Calculated properties

Q: What does r²SCAN molecular dynamics give for the recoil ejection of Zn from the surface of non-crystalline InGaZnO₄ with OH, rearranged, then with 3.4 bromine per nm² replacing OH (outward normal kick of 13.34 eV, Zn site with 3 Zn-O and 1 Zn-Br bonds to the surface, 1.80 Å down from the uppermost atom, 1.16 nm² surface cell at 0 K, one trajectory) (remark: a learned potential made the glass)?
A: The magnetic moment within the Zn's atomic spheres (at 73.02 fs) is 0.23 μB, the magnetic moment within the Zn's atomic spheres (at 89.52 fs) is 0.34 μB, the magnetic moment within the Zn's atomic spheres (at 109.02 fs) is 0.33 μB, the magnetic moment within the Zn's atomic spheres (at 136.02 fs) is 0.22 μB, the magnetic moment within the Zn's atomic spheres (at 175.02 fs) is 0.17 μB and the magnetic moment within the Zn's atomic spheres (at 235.02 fs) is 0.09 μB.

Task: estimate the PBEsol on HSE06 geometries result for Ni on Si's site in 3C-SiC (F-43m) (3C polytype, charge 0, spin 1, about Cs symmetry, nucleus: Si with 4 C at 1.88 to 1.90 Å, 3.09 Å from the atom with the most spin).
Answer: net spin on the atom (in its Voronoi cell) 0.007 electrons